Calculated properties

C11b MoSi2 with B substituted on Si sites at the (114)[1-10] symmetric tilt grain boundary, Si-site substitution, d = 0.7 Å from the GB plane, GB area per solute 0.81 nm² by DFT (r2SCAN) (remark: not checked against measurements) → solute binding energy relative to a substitutional site in bulk MoSi2, negative if bound -0.96 eV